Simulation summary

crystal & system & method & remark & result \\
\hline
Si0.5Ge0.5(100)(2×1) at 1 ML Cl coverage (one Cl on each dimer atom) & reaction Cl* + SiH3Cl → H* + SiH2Cl2, cell footprint 1.22 nm², gas pressure set to 10 Pa & transition-state theory on optB88-vdW//r2SCAN+rVV10 & r2SCAN+rVV10 missed its lab check on sticking probabilities; one random arrangement of the alloy & Arrhenius activation energy E_a with the adsorbed state as initial state, T = 250 °C 1.35 eV; lg(k/s⁻¹) for the reaction starting from the adsorbed state, 250 °C -2.0; log10 of the rate constant of the reverse reaction in s⁻¹ at 250 °C 0.6; log10 of the reactive sticking probability at 250 °C -15.2 \\
clean tungsten (110) surface & reaction C11H19O2* + H2 → Hthd + H* at a full inhibitor layer of 2,2,6,6-tetramethyl-3,5-heptanedione (enol) (bound by Hthd → C11H19O2* + ½ H2; 1.3 per nm²), cell footprint 1.48 nm², gas pressure set to 10 Pa & transition-state theory on r2SCAN+rVV10 & this method missed its lab check on layers' densities and losses & log10 of the net turnover frequency in s⁻¹ at 150 °C, neglecting competing reactions -33.6; log10 of the net turnover frequency in s⁻¹ at 250 °C, neglecting competing reactions -23.3; log10 of the net turnover frequency in s⁻¹ at 350 °C, neglecting competing reactions -16.3; log10 of the net turnover frequency in s⁻¹ at 450 °C, neglecting competing reactions -11.8 \\
clean TiN(100) & RuO4 adsorbed on a full inhibitor layer of benzaldehyde (bound by benzaldehyde → benzaldehyde*; 2.2 per nm²), cell footprint 1.78 nm², gas pressure set to 10 Pa & transition-state theory on r2SCAN+rVV10 & not checked against measurements; with estimated vibrations & log₁₀ of the equilibrium fractional surface coverage of the undissociated molecule at 250 °C, reactions excluded 0.0 \\
a-HfO2 (6.7 OH/nm²) & reaction O-H* + GaMe3 → O-GaMe2* + CH4 (GaMe3 = trimethylgallium) at a full inhibitor layer of aniline (bound by aniline + OH* → C6H6N* + H2O; 4.2 per nm²), less one molecule per cell,, simulation cell cross-section 1.19 nm² & r2SCAN+rVV10 & not checked against measurements; one patch of a glass that a learned potential made & energy of the transition state with respect to the separated reactants -0.26 eV; activation energy E_a referenced to the adsorbed state 0.44 eV; shift of the transition-state energy by the inhibitor, inhibited less uninhibited surface, each at its best site 0.39 eV; reaction energy to the adsorbed products, relative to the separated reactants -2.05 eV; net reaction energy with reactants and products at infinite separation -1.89 eV \\
amorphous Ta2O5 with 4.7 OH per nm², carrying the product of O-H* + Mo(NtBu)2(NMe2)2 → O-Mo(NtBu)2(NMe2)* + HNMe2 & H2 adsorbed, 1.27 nm² cell & HSE06-D3(BJ)//r2SCAN+rVV10 & not checked against measurements; one patch of a glass that a learned potential made; the reference surface relaxed to a lower form; the slab has a lower form & molecular E_ads, negative for exothermic adsorption -0.08 eV \\
a-SiO2 (4.1 OH/nm²) & reaction O-[C5H10F3Si]* + Ru(EtCp)2 → O-Ru(EtCp)* + [C5H10F3Si]EtCp (Ru(EtCp)2 = bis(ethylcyclopentadienyl)ruthenium) at a full inhibitor layer of (dimethylamino)dimethyl(3,3,3-trifluoropropyl)silane (bound by SiMe2(C2H4CF3)(NMe2) + H* → SiC5H10F3* + C2H7N; 2.1 per nm²), simulation cell cross-section 1.45 nm² & HSE06-D3(BJ)//r2SCAN+rVV10 & not checked against measurements; a higher saddle may lie on the way; one patch of a glass that a learned potential made; the slab has a lower form & energy of the transition state with respect to the separated reactants 2.90 eV; activation energy E_a referenced to the adsorbed state 3.63 eV \\
bare Cu(111) versus 4H-SiC(0001), with one H on each top Si atom & initial uptake of (cyclopentadienyl)tris(dimethylamido)hafnium with no inhibitor, under 10 Pa of precursor & transition-state theory on optB88-vdW//r2SCAN+rVV10 (no better than guessing on published processes) & r2SCAN+rVV10 missed its lab check on sticking probabilities; first steps on ideal surfaces, not a film's selectivity; this approach missed its lab check on selectivity; uptake on Cu(111) may be too high; uptake on H-terminated SiC is rough & uptake rate ratio, Cu(111) versus H-terminated SiC (log10), at 150 °C 20.8; uptake rate ratio, Cu(111) versus H-terminated SiC (log10), at 250 °C 17.7; uptake rate ratio, Cu(111) versus H-terminated SiC (log10), at 350 °C 15.2 \\
clean molybdenum (110) surface & MoCl5 adsorbed on a full inhibitor layer of 1-hexene (bound by BuCHCH2 → BuCHCH2*; 3.3 per nm²), less one molecule per cell,, cell footprint 1.54 nm², gas pressure set to 10 Pa & transition-state theory on r2SCAN+rVV10 & not checked against measurements; the inhibitors move aside, over an unknown barrier; with estimated vibrations & log₁₀ of the equilibrium fractional surface coverage of the undissociated molecule at 400 °C, reactions excluded 0.0 \\
β-Si3N4(0001) with 6.0 OH and 6.0 NH per nm², carrying the product of O-H* + Mo(MeCp)(CO)2(NO) → O-Mo(CO)2(NO)* + MeCpH & reaction Mo(CO)2(NO)* + H2 → Mo(CO)(NO)(H2)* + CO, simulation cell cross-section 1.50 nm² & rev-vdW-DF2//r2SCAN+rVV10 & not checked against measurements; a higher saddle may lie on the way; the precursor's own reaction is doubtful; the saddle may be that of another motion; the slab has a lower form & activation energy E_a referenced to the adsorbed state 1.34 eV; energy of the transition state with respect to the separated reactants 1.16 eV \\
amorphous Al2O3 with 7.2 OH per nm² & reaction O-H* + MoO2(acac)2 → O-MoO2(acac)* + Hacac (MoO2(acac)2 = bis(acetylacetonato)dioxomolybdenum) at a full inhibitor layer of aniline (bound by aniline + OH* → C6H6N* + H2O; 4.5 per nm²), 1.11 nm² cell & rev-vdW-DF2//r2SCAN+rVV10 & not checked against measurements; a surface atom is drawn up, over an unknown barrier; crowded by its periodic images; from a constrained structure, not a true saddle; one patch of a glass that a learned potential made; the slab has a lower form & activation energy E_a referenced to the adsorbed state 5.47 eV \\
hydroxylated monoclinic ZrO2 (-111) surface with a bridging OH density of 4.5 nm⁻² & reaction [C6H5N]H* + Zr(NMe2)4 → [C6H5N]Zr(NMe2)3* + HNMe2 (Zr(NMe2)4 = tetrakis(dimethylamido)zirconium) at a full inhibitor layer of aniline (bound by aniline + OH* → C6H6N* + H2O; 2.3 per nm²), less one molecule per cell,, simulation cell cross-section 1.33 nm² & HSE06-D3(BJ)//r2SCAN+rVV10 & not checked against measurements & energy of the transition state with respect to the separated reactants -1.07 eV; activation energy E_a referenced to the adsorbed state 1.24 eV; reaction energy to the adsorbed products, relative to the separated reactants -2.21 eV; net reaction energy with reactants and products at infinite separation -2.80 eV \\
Si(100)-(2×1), with one H on each dimer atom, carrying the product of Si-H* + Ru(dmpd)2 → Si-Ru(dmpd)* + Hdmpd (with further changes of bonds) & reaction RuH(dmpd)* + H2 → RuH2* + Hdmpd, cell footprint 1.18 nm², gas pressure set to 10 Pa & transition-state theory on r2SCAN+rVV10 & not checked against measurements; a higher saddle may lie on the way; includes a rearrangement of the surface; other bonds change too; the precursor's own reaction is doubtful & Arrhenius activation energy E_a with the adsorbed state as initial state, T = 250 °C 1.06 eV; base-10 logarithm of the Arrhenius A factor for reaction from the adsorbed precursor state in s⁻¹ at 250 °C 14.8; lg(k/s⁻¹) for the reaction starting from the adsorbed state, 250 °C 4.6; log10 of the forward rate per site in s⁻¹ at 250 °C, ignoring the reverse reaction -5.4 \\
clean ruthenium (0001) surface & tris(acetylacetonato)ruthenium adsorbed, simulation cell cross-section 1.57 nm² & r2SCAN+rVV10 & crowded by its periodic images; the adsorbed molecule has a nearly broken bond & adsorption-induced change in cell dipole moment, positive with the positive end outward 1.54 e Å; work function change upon adsorption -1.81 eV; ZPE correction to E_ads -0.13 eV; entropy of adsorption in the harmonic approximation at 250 °C and 1 bar -288 J/(mol K) \\
disordered RuO2 adlayer on Ru(0001) with surface OH coverage of 3.8 per nm² (model of native RuOx on Ru) & reaction O-H* + MoO2Br2 → O-MoOBr2(OH)*, cell footprint 1.57 nm², gas pressure set to 10 Pa & transition-state theory on r2SCAN+rVV10 & this method missed its lab check on sticking probabilities; a structure isn't fully relaxed; includes a change of the surface's moments; one patch of a glass that a learned potential made; other bonds change too; the adsorbed molecule has a nearly broken bond; with estimated vibrations & base-10 logarithm of the Arrhenius A factor for reaction from the adsorbed precursor state in s⁻¹ at 250 °C 13.6; lg(k/s⁻¹) for the reaction starting from the adsorbed state, 250 °C 1.6 \\
hydroxylated w-ZnO(0001) with 5.6 bridging OH nm⁻² & reaction Hf(NMe2)4 → Hf(NMe2)3* + NMe2* (Hf(NMe2)4 = tetrakis(dimethylamido)hafnium) at a full inhibitor layer of butanethiol (bound by BuSH + OH* → C4H9S* + H2O; 5.5 per nm²), cell footprint 1.44 nm², gas pressure set to 10 Pa & transition-state theory on HSE06-D3(BJ)//r2SCAN+rVV10 & not checked against measurements; from a constrained structure, not a true saddle; the polar slab has an unscreened field; with estimated vibrations & lg(k/s⁻¹) for the reaction starting from the adsorbed state, 250 °C -88.4 \\
clean copper (111) surface & reaction HfCp2Me2 → HfC11H13* + CH3* (HfCp2Me2 = bis(cyclopentadienyl)dimethylhafnium) at a full inhibitor layer of acetic acid (bound by AcOH → C2H3O2* + ½ H2; 6.7 per nm²), less one molecule per cell,, cell footprint 1.48 nm², gas pressure set to 10 Pa & transition-state theory on r2SCAN+rVV10 & not checked against measurements; an unconfirmed saddle; the inhibitors move aside, over an unknown barrier; with estimated vibrations & log10 of the net turnover frequency in s⁻¹ at 150 °C, neglecting competing reactions -18.0; log10 of the net turnover frequency in s⁻¹ at 250 °C, neglecting competing reactions -14.9; log10 of the net turnover frequency in s⁻¹ at 350 °C, neglecting competing reactions -12.8 \\
model native oxide of Mo: a-MoO3, 4.1 OH nm⁻² & bis(ethylcyclopentadienyl)ruthenium adsorbed on a full inhibitor layer of aniline (bound by aniline + OH* → C6H6N* + H2O; 2.7 per nm²), less one molecule per cell,, cell footprint 1.46 nm², gas pressure set to 10 Pa & transition-state theory on optB88-vdW//r2SCAN+rVV10 & not checked against measurements; one patch of a glass that a learned potential made; with estimated vibrations & log₁₀ of the equilibrium fractional surface coverage of the undissociated molecule at 250 °C, reactions excluded -3.1 \\
bare NiSi(010) surface, indexed in Pnma with b as the shortest axis & MoO2Cl2 adsorbed on a full inhibitor layer of butanethiol (bound by BuSH → C4H9S* + H*; 4.4 per nm²), less one molecule per cell,, cell footprint 1.13 nm², gas pressure set to 10 Pa & transition-state theory on optB88-vdW//r2SCAN+rVV10 & not checked against measurements; it binds more strongly between the inhibitors; the reference layer relaxed to a lower form; the slab has a lower form; with estimated vibrations & log₁₀ of the equilibrium fractional surface coverage of the undissociated molecule at 400 °C, reactions excluded -7.8 \\
amorphous Si2N2O with 1.7 NH2, 3.4 OH and 3.4 NH per nm² & reaction O-H* + Ru(EtCp)2 → O-Ru(EtCp)* + EtCpH (Ru(EtCp)2 = bis(ethylcyclopentadienyl)ruthenium) at a full inhibitor layer of (dimethylamino)trimethylsilane (bound by SiMe3(NMe2) + H* → SiC3H9* + C2H7N; 2.5 per nm²), 1.18 nm² cell, gas at 10 Pa & transition-state theory on optB88-vdW//r2SCAN+rVV10 & not checked against measurements; from a constrained structure, not a true saddle; its edge-sharing tetrahedra may be unusually reactive; one patch of a glass that a learned potential made; the slab has a lower form; with estimated vibrations & lg(k/s⁻¹) for the reaction starting from the adsorbed state, 250 °C -33.8 \\
bare Co(0001) & (2,4-dimethylpentadienyl)(ethylcyclopentadienyl)ruthenium adsorbed, 0.84 nm² cell & transition-state theory on optB88-vdW//r2SCAN+rVV10 & not checked against measurements; a lower, reacted state exists & Arrhenius activation energy of molecular desorption at 250 °C 1.11 eV; lg(k_des/s⁻¹), molecular desorption, T = 150 °C 4.3; lg(k_des/s⁻¹), molecular desorption, T = 250 °C 6.9; lg(k_des/s⁻¹), molecular desorption, T = 350 °C 8.6; lg(k_des/s⁻¹), molecular desorption, T = 450 °C 9.8 \\
a-TiO2 (4.1 OH/nm²) after the reaction O-H* + Mo(NMe2)4 → O-Mo(NMe2)3* + HNMe2 & reaction Mo(NMe2)3* + H2 → MoH(NMe2)2* + HNMe2, simulation cell cross-section 1.46 nm² & rev-vdW-DF2//r2SCAN+rVV10 & not checked against measurements; its electronic state is in doubt; one patch of a glass that a learned potential made; the precursor's own reaction is doubtful & net reaction energy with reactants and products at infinite separation 1.58 eV; desorption energy E_des of the gas-phase product 1.57 eV \\
Ge(100)-(2×1), with one H on each dimer atom & Si2H6 adsorbed, 1.28 nm² cell & transition-state theory on HSE06-D3(BJ)//r2SCAN+rVV10 & not checked against measurements & Arrhenius activation energy of molecular desorption at 250 °C 0.45 eV; lg(k_des/s⁻¹), molecular desorption, T = 150 °C 10.1; lg(k_des/s⁻¹), molecular desorption, T = 250 °C 11.1; lg(k_des/s⁻¹), molecular desorption, T = 350 °C 11.8; lg(k_des/s⁻¹), molecular desorption, T = 450 °C 12.3 \\
O-MoO2Br*-bearing amorphous WO3 surface (4.1 OH per nm², representing native WOx) formed by O-H* + MoO2Br2 → O-MoO2Br* + HBr & H2 adsorbed, simulation cell cross-section 1.46 nm² & transition-state theory on ωB97M-V//r2SCAN+rVV10 & not checked against measurements; one patch of a glass that a learned potential made & Arrhenius activation energy of molecular desorption at 250 °C 0.03 eV; lg(k_des/s⁻¹), molecular desorption, T = 150 °C 12.2; lg(k_des/s⁻¹), molecular desorption, T = 250 °C 12.3; lg(k_des/s⁻¹), molecular desorption, T = 350 °C 12.3; lg(k_des/s⁻¹), molecular desorption, T = 450 °C 12.3 \\
hydrogen-terminated 4H-SiC(0001) surface with one H bonded to each topmost Si & reaction Si-H* + MoCl5 → Si-Cl* + MoHCl4, simulation cell cross-section 0.98 nm² & HSE06-D3(BJ)//r2SCAN+rVV10 & not checked against measurements; on the hexagonally stacked one of this polytype's two terraces & reaction energy to the adsorbed products, relative to the separated reactants -1.08 eV; net reaction energy with reactants and products at infinite separation -0.52 eV; desorption energy E_des of the gas-phase product 0.56 eV \\